Q: What does HSE give for Cs<sub>2</sub>TlInCl<sub>4</sub> in P2/m (using the Cs<sub>2</sub>TlInBr<sub>4</sub> cell parameters) (remark: without LO-TO splitting)?
A: The maximum zone-center phonon frequency (no LO-TO splitting) is 118 1/cm.